Calculated properties

Cu<sub>2</sub>MgSiS<sub>4</sub>(010) [Pmn2<sub>1</sub>] deposited on Zr<sub>3</sub>GeO<sub>8</sub>(103) [I-42m] / r2SCAN+rVV10 with HSE06 band edges / valence offset (film less substrate): 2.69 eV / conduction offset (film less substrate): 0.0775 eV